Q: What does MACE-MPA-0 (machine-learned potential) give for Li3Cu2Cl5 (space group C2/m)?
A: The Debye temperature Θ$_D$ from the average sound velocity is 225.5 K.

Q: What does DFT (PBE) give for cubic Fe$_4$Co$_3$NiAl$_8$ intermetallic (space group Pm-3m, No. 221)?
A: The Debye temperature Θ$_D$ from the average sound velocity is 653.7 K.

Q: What does DFT (PBEsol) give for hexagonal magnesium indium titanium nitride MgIn$_2$TiN$_4$ (space group P-6m2, No. 187)?
A: The Debye temperature Θ$_D$ from the average sound velocity is 424.1 K.

Task: estimate the DFT (r2SCAN) result for tetragonal ordered Si$_{0.75}$Ge$_{0.25}$ (space group P-4m2, No. 115).
Answer: Debye temperature Θ$_D$ from the average sound velocity 549.4 K

Q: What does PET-OMat-S (machine-learned potential) give for orthorhombic thorium iron boride ThFeB$_4$ (space group Cmmm, No. 65)?
A: The Debye temperature Θ$_D$ from the average sound velocity is 649.4 K.

Q: What does rev-vdW-DF2 give for cubic ordered PbTe$_{0.25}$Se$_{0.75}$ (space group Pm-3m, No. 221)?
A: The Debye temperature Θ$_D$ from the average sound velocity is 192.5 K.

Task: estimate the PET-OMat-S (machine-learned potential) result for rhombohedral Fe$_3$Co$_3$LiSiGe$_3$ (space group R3m, No. 160).
Answer: Debye temperature Θ$_D$ from the average sound velocity 458.7 K

Task: estimate the SevenNet-l3i5+D3(BJ) (machine-learned potential) result for monoclinic zinc hafnium oxide ZnHfO$_3$ (space group C2/m, No. 12).
Answer: Debye temperature Θ$_D$ from the average sound velocity 349.6 K

Task: estimate the DFT (PBEsol) result for In3PAsSb (space group Cm) (remark: doubtful).
Answer: Debye temperature Θ$_D$ from the average sound velocity 234.4 K

Q: What does DFT (PBE) give for monoclinic GaAlPSb (space group Pm, No. 6)?
A: The Debye temperature Θ$_D$ from the average sound velocity is 323.1 K.

Q: What does MACE-MPA-0 (machine-learned potential) give for tetragonal YLaO$_2$H$_2$ (space group P4/nmm, No. 129)?
A: The Debye temperature Θ$_D$ from the average sound velocity is 461.6 K.

Q: What does PET-OMat-S (machine-learned potential) give for tetragonal ordered Na$_{0.5}$Li$_{0.5}$Cl (space group P4/mmm, No. 123)?
A: The Debye temperature Θ$_D$ from the average sound velocity is 345.6 K.

Q: What does SevenNet-0 (machine-learned potential) give for orthorhombic niobium vanadium tin oxide NbVSn$_2$O$_8$ (space group Immm, No. 71)?
A: The Debye temperature Θ$_D$ from the average sound velocity is 470.9 K.

Q: What does DFT (PBEsol) give for Sc3InN4 (space group Pm-3m)?
A: The Debye temperature Θ$_D$ from the average sound velocity is 735.8 K.

Q: What does SevenNet-0 (machine-learned potential) give for orthorhombic TiHfSrBaO$_6$ (space group Pmm2, No. 25)?
A: The Debye temperature Θ$_D$ from the average sound velocity is 484.3 K.

Task: estimate the DFT (PBEsol) result for cubic hafnium cobalt silicide HfCoSi (space group F-43m, No. 216).
Answer: Debye temperature Θ$_D$ from the average sound velocity 309.4 K